Calculated properties

We ran vdW-DF3-opt2 on Ti6TaMoGe4 in #12 and found that its heat of formation is -0.51 eV atom⁻¹.
We ran MVS on Mg2Zn3Se4Te in #160 (-3.6% strain applied along the [1-100] axis) and found that its computed E_gap is 1.66 eV.
When BeCd3S4 in #121 is calculated with GW (G₀W₀@r2SCAN), the computed smallest direct gap is 2.956 eV.
We ran DFT (r2SCAN) on FeAlH6 in R-3 and found that its bulk modulus K is 43 GPa.